Simulation summary

ZrZnBi2 in Cmc21
functional: r²SCAN+rVV10
density: 10.00 g/cm³
energy above competing phases: 52 meV/atom
cohesive energy: 3.45 eV/atom
states at Fermi level: 0.29 per eV per atom

MnNi3Si8 in Pm-3m, double counting: fixed, bands: r2scan, kelvin: 600
functional: r²SCAN+DMFT at 600 K with a fixed double counting
magnetic ions' share of the states at the poorer edge of the gap by DMFT, taken as 0 if there is no gap or a wide band sets it: 0.00 %

Co7Zn in Fm-3m, (110) surface plane
functional: r²SCAN
work function: 4.50 eV

cristobalite-type boron phosphate
functional: derived from diffusion Monte Carlo on cohesion (with LDA's fixed nodes) and from the RPA on formation and cohesion (on r²SCAN's orbitals)
shortfall of the RPA's cohesive energy: 0.38 eV per atom